First-principles data

Crystal, Space group, System, Method, Result
SeO2 (selenium(IV) oxide), Pmc21, "P dopant on an O site (site 1 of 3), 1/16 substitution", HSE06@PBE, computed energy separation between the highest filled and lowest empty states 1.514 eV; total magnetic moment per cell 1 Bohr magnetons; maximum spin magnetic moment on a single atom 0.246 Bohr magnetons
WFeGa2Ge2, P-4m2, -, r²SCAN, net magnetic moment μ 0.46 μ_B/atom